DFT results

Ca2Pt2Si [C2/c] (wavelength: 633, thickness: 10) was studied in PBEsol, where its yellowness b* equals 3, its chroma C* equals 4, its share of sunlight that a flat surface absorbs equals 47 %, its transmittance of daylight through a film 10 nm thick equals 34 %, its width of the hyperbolic range of photon energy equals 0.00 eV and its contrast of the reflectance between polarisations at 633 nm equals 29 points.
Ac2Te3Cl [P2_1/c] was studied in r²SCAN+D4, where its calculated Kane energy of the transition across the least direct gap equals 7.77 eV.
LaB2N3 [Cmc21] was studied in HSE06, where its calculated band gap equals 2.7 eV.
PaRhSn [F-43m] was studied in PBEsol, where its magnetic moment equals 0.0 μB/atom.
Within G0W0 with spin-orbit coupling, AlTaO4 (aluminum tantalate) [P2/c] is found to have a calculated band gap of 5.9 eV.
Within rev-vdW-DF2, In2Mg2Te5 [P-3m1] is found to have a calculated least direct gap of 0.34 eV.
MoNb4Sb4 [I4/m] was studied in r2SCAN, where its formation energy equals -0.3 eV/atom.
Cd2At2I2O12 [P2_1] was studied in G₀W₀@r²SCAN (with r²SCAN's spin-orbit coupling added), where its calculated least direct gap by G0W0 with spin-orbit coupling equals 4.09 eV and its calculated excess of the least direct gap over the band gap by G0W0 with spin-orbit coupling equals 0.06 eV.
Within r²SCAN, for one domain at 0 K, ordered In0.5Ga0.5N [Pna2_1] is found to have a size of the longitudinal piezoelectric coefficient d along c of 5.0 pC/N.
Within r²SCAN, of the electrons alone, at long wavelengths, AuK2As [Cmcm] is found to have a birefringence of 0.790 and a refractive index of 2.573.
Within r2SCAN, LaBa2Te2I3 [Pbam] is found to have a calculated least direct gap of 1.94 eV.
orthorhombic calcium titanate [Pnma] was studied in HSE06 (remark: without LO-TO splitting), where its highest zone-center phonon equals 834 cm-1.